Calculated properties

- amorphous SiO2 with 4.1 OH per nm², band of the umbrella of CH3 bonded to N (2 modes per cell) at the reacting site before the step O-H* + (O)2Hf(C5H5)(NMe2)* → (O)3Hf(C5H5)* + HNMe2 (earlier: HfCp(NMe2)3 binds at O-H and loses NMe2 as HNMe2, then the grafted group loses NMe2 as HNMe2 to another O-H), 1.5 nm² cell: r2SCAN+rVV10 (remark: not checked against measurements; one small patch, and a learned potential made the glass) per-cell infrared absorption intensity for light polarized normal to the surface 0.5 km/mol